FrO<sub>2</sub>Pt (Cmcm)
functional: HISS
calculated bandgap energy: 0.00 eV

BiS<sub>2</sub>Sc<sub>3</sub>Te<sub>4</sub> (R3m)
functional: r2SCAN+D3(BJ)-ATM+SOC
remark: doubtful: the gap is so narrow that the bands may be crossed or inverted
calculated bandgap energy: 0.10 eV